DFT results

| Crystal | Symmetry | Functional | Lowest zone-centre optic mode frequency (negative when imaginary) [cm^-1] |
|---|---|---|---|
| Ba2Ag | P-3m1 | SOGGA | 56.36 |